Task: estimate the r2SCAN+rVV10 result for the etch step (*O)3SiH + HCl(g) → (*O)3SiCl + H2(g) (HCl replacing H) on α-cristobalite SiO2(101) with 4.9 Si-H per nm² (1.63 nm² supercell) (remark: this method missed its lab check on barriers).
Answer: activation energy from the adsorbed state 1.70 eV, E_TS (relative to separated reactants) 1.43 eV, reverse activation barrier with respect to the adsorbed final state 2.45 eV and ΔE_overall (maximum of later-state minus earlier-state energy, incl. desorption) 1.70 eV

Q: What does rev-vdW-DF2//r2SCAN+rVV10 give for the ligand transfer F* + SiCl4 → Cl* + SiFCl3, which hands Cl to a top La atom (originally bonded to 9 F; already with 2 Cl in place of as many F) on LaF3(0001) (1.33 nm² cell) (remark: r2SCAN+rVV10 missed its lab check on barriers; a higher saddle may lie on the way; other bonds change too)?
A: The activation energy from the adsorbed state is 0.70 eV, the E_TS relative to the separated reactants is 0.19 eV, the reverse barrier height referenced to the adsorbed products is 1.19 eV and the max_(i<j) (E_j − E_i) along the reaction path, including desorption is 0.70 eV.

Task: estimate the r2SCAN+rVV10 result for the etch step (*O)(*Si)(*SiH)SiF + HF(g) → (*Si)(*SiH)SiF2···*OH (HF adding across the Si-O back bond; O inserted in one of its back bonds) on silicon (100) surface in the 2×1 reconstruction with one hydrogen atom at each end of every dimer (1.18 nm² supercell) (remark: this method missed its lab check on barriers).
Answer: activation energy from the adsorbed state 1.11 eV, E_TS (relative to separated reactants) 0.70 eV and reverse barrier 0.35 eV

Task: estimate the RPBE//r2SCAN+rVV10 result for the reaction O-H* + MoO2Cl2 → O-MoO2Cl* + HCl (first ligand exchange) on monoclinic ZrO2(001) ALD starting surface with 7.5 bridging hydroxyls (OH) per nm² (surface cell area 1.07 nm²) (remark: r2SCAN+rVV10 missed its lab check on barriers).
Answer: activation energy from the adsorbed state 1.32 eV, TS energy vs. separated reactants 1.10 eV and reverse activation barrier with an intermediate as starting state 1.08 eV

Task: estimate the r2SCAN+rVV10 result for the etch step *MoBr2 + *Br → MoBr3(g) (the Mo is an adatom, and takes Br from the terrace) on Mo(110) with a terrace Br density of 0.9 per nm² (surface unit cell of 1.12 nm²) (remark: not checked against measurements; a higher saddle may lie on the way; other bonds change too; the saddle may be that of another motion).
Answer: activation barrier 0.71 eV and reverse barrier height referenced to the adsorbed products 0.12 eV

Q: What does RPBE//r2SCAN+rVV10 give for the etch step (*Si)2(*SiH)GeH + HF(g) → (*Si)2GeHF + *SiH2 (HF breaking the Ge-Si dimer bond) on Si0.5Ge0.5(100)-(2×1) surface, each dimer atom capped by one H (initial first coordination shell of one Ge: H at 1.54 Å and Si at 2.40, 2.41, 2.44 Å, in-plane cell area 1.22 nm²) (remark: r2SCAN+rVV10 missed its lab check on barriers; one random arrangement of the alloy)?
A: The activation energy from the adsorbed state is 1.49 eV, the E_TS relative to the separated reactants is 1.53 eV, the reverse barrier is 1.57 eV and the overall activation energy, taken as the largest climb from any state to a later one is 1.53 eV.

Task: estimate the rev-vdW-DF2//r2SCAN+rVV10 result for the reaction [C5H7O2]* + Mo(C6H6)2 → [C5H7O2]Mo(C6H6)* + C6H6 at a full inhibitor layer of acetylacetone (enol) (bound by Hacac → C5H7O2* + ½ H2; 3.4 per nm²) on clean TiN(100) (1.78 nm² surface unit cell) (remark: not checked against measurements; a higher saddle may lie on the way; a spectator ligand has slipped on or left its metal; an unconfirmed saddle; its electronic state is in doubt).
Answer: activation barrier from the adsorbed state 4.13 eV

Q: What does HSE06-D3(BJ)//r2SCAN+rVV10 give for the reaction NH2* + H* → NH3(g) (recombinative desorption) at two neighbouring top atoms (Ga-NH2 and Ga-H) on otherwise H-terminated GaN(0001) slab with its in-plane lattice constants strained by −3.0% (H-covered to 0.75 monolayer, 0.99 nm² periodic surface cell) (remark: r2SCAN+rVV10 missed its lab check on barriers; the surface rearranged as it relaxed)?
A: The activation barrier is 1.84 eV, the E_b,rev referenced to the adsorbed products is 0.46 eV and the ΔE‡_overall, largest rise from any state to a subsequent one, desorption step included is 3.09 eV.

Task: estimate the rev-vdW-DF2//r2SCAN+rVV10 result for the etch step CH2F2(g) → CH2F (on 1 Hf and 1 O) + F (on 1 Hf) (CH2F2 breaking its C-F bond) on bare a-HfO2 slab (surface unit cell of 1.19 nm²) (remark: not checked against measurements; one patch of a glass that a learned potential made).
Answer: activation energy from the adsorbed state 0.65 eV, E_TS relative to the separated reactants -0.14 eV and reverse barrier 2.60 eV

Q: What does ωB97M-V//r2SCAN+rVV10 give for the etch step *OH + *OH → *O + H2O(g) (H2O forming from OH and a neighbouring OH; once the site has reacted with 2 HCl) on bare tetragonal SrTiO3(001), SrO-ended (1.21 nm² cell) (remark: not checked against measurements; a higher saddle may lie on the way; the initial surface may have a lower form; the saddle covers only a later part of the step)?
A: The activation barrier is 0.51 eV and the max_(i<j) (E_j − E_i) along the reaction path, including desorption is 1.50 eV.

Task: estimate the r2SCAN+rVV10 result for the reaction AsH3(g) → AsH2* + H* (dissociative adsorption) at the two atoms of one dimer (bare Si and bare Si) on clean Si(001)-2×1, with one Sn atom just under the site (2.36 nm² cell) (remark: this method missed its lab check on barriers; the adsorbed state is at another site).
Answer: activation energy from the adsorbed state 0.61 eV

Q: What does RPBE//r2SCAN+rVV10 give for the reaction Ru(dmbd)(CO)3 → C9H9O3Ru* + H* (dissociative adsorption; dmbd = 2,3-dimethylbutadiene) on bare Ru(0001) surface (surface cell area 1.01 nm²) (remark: r2SCAN+rVV10 missed its lab check on barriers; a lower path may exist)?
A: The activation energy from the adsorbed state is 1.52 eV and the TS energy vs. separated reactants is 0.81 eV.

Q: What does rev-vdW-DF2//r2SCAN+rVV10 give for the reaction RuCpEt(CO)2 → Ru(C5H5)Et(CO)* + CO (RuCpEt(CO)2 = dicarbonyl(cyclopentadienyl)(ethyl)ruthenium) on amorphous TiO2 with 4.1 OH per 100 Å² of surface (1.46 nm² surface unit cell) (remark: r2SCAN+rVV10 missed its lab check on barriers; one patch of a glass that a learned potential made)?
A: The activation barrier from the adsorbed state is 2.06 eV and the apparent activation energy relative to the separated reactants is 1.24 eV.

Task: estimate the PBE0-D3(BJ) on r2SCAN+rVV10 geometries result for the reaction Si-O + HCl → Si-Cl + H-O of one molecule with one Si-O bond in porous organosilicate glass (SiCOH) with a CH3:Si ratio of 2:3 (Si27C18O45H54 model) (for the bond with the lowest-energy transition state found) (remark: barely checked against measurements; the glass is a bond-switching model; probably about 0.2 eV too low, to judge by coupled cluster on molecules; a higher saddle may lie on the way).
Answer: E_act with respect to the molecule's most favorable state next to the bond 1.27 eV

Q: What does rev-vdW-DF2//r2SCAN+rVV10 give for the reaction benzotriazole → C6H5N3* (with its ring open) on bare Cu(111) surface (0.88 nm² surface unit cell) (remark: r2SCAN+rVV10 missed its lab check on barriers)?
A: The activation barrier from the adsorbed state is 1.11 eV and the apparent activation energy relative to the separated reactants is 0.32 eV.

Q: What does optB88-vdW//r2SCAN+rVV10 give for the reaction HfCp(OMe)3 → Hf(C5H5)(OMe)2* + OMe* (HfCp(OMe)3 = (cyclopentadienyl)trimethoxohafnium) on amorphous Al2O3 with 7.2 OH per nm² (1.11 nm² cell) (remark: r2SCAN+rVV10 missed its lab check on barriers; a lower path may exist; crowded by its periodic images; one patch of a glass that a learned potential made; the slab has a lower form)?
A: The activation barrier from the adsorbed state is 0.60 eV and the apparent activation energy relative to the separated reactants is -1.37 eV.